First-principles data

r²SCAN+rVV10 with HSE06 band edges run on Ag (001)/ZrO2 (110) (polar orthorhombic hafnia structure) finished: n-type Schottky barrier = 2.20 eV
r²SCAN+rVV10 run on InGaP2 (001) [zincblende (100)] with a Ni2B (101) overlayer finished: shortest nearest-neighbor distance across the interface = 2.10 Å, interface dipole (ID) = 0.29 eV
r2SCAN run on oxygen interstitial at the NiSi(001)/Si(001) interface, 1.12 x 10^14 cm^-2 (remark: another sort of site lies lower; an idealized interface; this method failed its lab check) finished: barrier height for electrons (ΦB,n) = 0.68 eV, hole Schottky barrier height = 0.10 eV
dielectric-dependent PBE0 run on amorphous Sr0.6Ca0.4O1 on GaN (remark: a learned potential made the glass) finished: computed Eg of the dielectric = 4.266 eV
HSE06 with r²SCAN's spin-orbit shift run on MoSe2/HfNBr vdW heterojunction finished: computed band gap of HfNBr = 2.972 eV, computed band gap of MoSe2 = 1.795 eV
r²SCAN with HSE06 band edges run on WB2 contact to 3C-SiC (110) (remark: this method failed its lab check) finished: n-type Schottky barrier = 0.74 eV, p-type Schottky barrier = 1.48 eV
r²SCAN+rVV10 with HSE06 band edges run on Pnma PtGe(011) on Pbam PbZrO3(011) (remark: this method failed a lab check: a barrier's change between two metals on one substrate) finished: n-type Schottky barrier = 1.13 eV, p-type Schottky barrier = 2.41 eV
r²SCAN+rVV10 run on CuAu (101)/Ti-terminated Ti2SC (0001) (211 MAX type) finished: work of separation = 3.97 J m⁻², work of adhesion (capped at twice the metal surface energy) = 2.81 J m⁻², θc = 0 deg, interface distance d_int = 2.31 Å